Computed values

OH-terminated m-ZrO<sub>2</sub>(-111) (4.5 bridging OH nm⁻²), surface Zr atom (bonded to 6 O; 1.9 Å below the adsorbate-free surface's top heavy atom) beside the adsorbed product of the step O-H* + (O)2Zr(NMe2)2* → (O)3Zr(NMe2)* + HNMe2 (earlier: Zr(NMe2)4 binds at O-H and loses NMe2 as HNMe2, then the grafted group loses NMe2 as HNMe2 to another O-H), adsorbate coverage of 0.75 per nm²; r²SCAN ΔSCF on r²SCAN+rVV10 geometries (remark: its lab check passed, but had no case like this; the product may have lower forms; less sure for a transition metal in a compound); core-level Zr 3d5/2 binding-energy shift (relative to the substrate's own line): -0.06 eV; initial-state part of the Zr 3d5/2 shift (relative to the substrate's own line): -0.17 eV; final-state (screening) part of the Zr 3d5/2 shift (relative to the substrate's own line): 0.11 eV